DFT results

* CdPb₃S₂Te₂ (Pmmm, No. 47): PBEsol (remark: doubtful: the cell and its end members may not have kept one structure) energy relative to the composition-weighted average of Pb₃CdS₄ and Pb₃CdTe₄ in their Pmmm forms 115.1 meV per atom